compound  system  functional  remark  (+3/+1) charge transition level above the VBM of GaN [eV]
near-interface N vacancy in Al2O3/GaN(0001)  interface 1: Ga-polar GaN(0001) against Al2O3, site 1.5 Å into GaN with 4 Ga neighbours  r²SCAN  one site in one model; the defect moves or rebonds away from this site; includes a wider rearrangement of the stack; not converged with the cell's size; the same calculation in HSE06 missed its lab check  0.87